Computed values

Q: What does HSE06 give for Sc$_4$GeTe$_3$ (Pm-3m, no. 221) (remark: doubtful)?
A: The near-Fermi-level density of states (DOS, window half-width ≈ 0.2 eV) is 0.307 states/eV per atom.